Computed values

## polar Pca2_1 HfO2(001) slab between the (110) faces of two tungsten electrodes shorted together, 8 cation planes thick, bcc W strained to fit the film, abrupt single-domain model, polarization counted from cubic fluorite, with 1/2 O removed for each outermost cation at its top interface, polarized toward the top interface
RPBE on r2SCAN+rVV10 geometries results
remark: not checked against measurements
n-type Schottky barrier shift at the top interface with respect to the stoichiometric case: -0.81 eV

## (0001)-oriented wurtzite Al0.67Sc0.33N between shorted (110)-oriented molybdenum electrodes, 8 cation planes thick, ordered alloy with zigzag chains of the rarer cation, bcc Mo strained to fit the film, abrupt single-domain model, with 1/3 N added for each outermost cation at its top interface, polarized away from the top interface
LDA on r2SCAN+rVV10 geometries results
remark: not checked against measurements; an electrode reconstructed
n-type Schottky barrier shift at the top interface with respect to the stoichiometric case: 0.10 eV

## RuO2/o-Hf0.5Zr0.5O2/RuO2 stack in short circuit ((001)-oriented Pca2_1 film, O-terminated (100) electrodes), 8 cation planes thick, ordered alloy, rutile RuO2 strained to fit the film, abrupt single-domain model, polarization counted from cubic fluorite, with 1/2 N added for each outermost cation at its top interface, polarized toward the top interface
PBEsol on r2SCAN+rVV10 geometries results
remark: not checked against measurements; sensitive to spin; sensitive to spin in the reference capacitor; the reference film became distorted at an interface
n-type Schottky barrier shift at the top interface with respect to the stoichiometric case: 1.12 eV

## polar Pca2_1 ZrO2(111) slab between the (0001) faces of two ruthenium electrodes shorted together, 6 cation planes thick, hcp Ru strained to fit the film, abrupt single-domain model, polarization counted from cubic fluorite, with 1/2 O removed and 1/2 F added for each outermost cation at its top interface, polarized away from the top interface
TASK on r2SCAN+rVV10 geometries results
remark: not checked against measurements
n-type Schottky barrier shift at the top interface with respect to the stoichiometric case: -0.24 eV